Calculations on an isolated pair of neutral Ca and Sc atoms (lowest electronic state found, spin-unrestricted) with scalar-relativistic r2SCAN yield a ⟨S²⟩ value at R = 0.2 Å of 0.79, a ⟨S²⟩ value at R = 0.25 Å of 3.75, a ⟨S²⟩ value at R = 0.3 Å of 3.75, a ⟨S²⟩ value at R = 0.35 Å of 3.75, a ⟨S²⟩ value at R = 0.4 Å of 0.76 and a ⟨S²⟩ value at R = 0.45 Å of 0.76.

Calculations on an isolated pair of neutral Ge and Cs atoms (lowest electronic state found, spin-unrestricted) with scalar-relativistic r2SCAN yield a ⟨S²⟩ value at R = 0.7 Å of 3.77, a ⟨S²⟩ value at R = 0.8 Å of 0.77, a ⟨S²⟩ value at R = 0.9 Å of 0.76, a ⟨S²⟩ value at R = 1 Å of 0.76, a ⟨S²⟩ value at R = 1.1 Å of 0.76 and a ⟨S²⟩ value at R = 1.2 Å of 0.76.